LiBaGaAs2 (space group C2/m) / DFT (r2SCAN) / ΔE(VB1–VB2) 0.01 eV
C4H6N4 (space group C2/c) / r²SCAN+rVV10 / ΔE(VB1–VB2) 0.01 eV